crystal & symmetry & case & theory & remark & result \\
\hline
D019 MoCo$_3$ (10$\bar{1}$0) & - & 4.4 Å film & RPBE & doubtful: it includes the strain energy of another functional's geometry & specific surface energy 2.71 J/m² \\
tetragonal zinc fluoride & - & Al-on-Zn substitution, 1 in 8 & PBEsol & doubtful: it includes the strain energy of another functional's geometry & substitution energy -2.24 eV \\
InScZnO$_4$ & R3m & Sn-on-In substitution, 1 in 4 & PET-OMat-S (machine-learned potential) & - & substitution energy 0.57 eV \\
Ag$_4$AlGa$_3$Se$_4$Te$_4$ & C2 & - & LDA & - & computed VBM–CBM gap 0.29 eV \\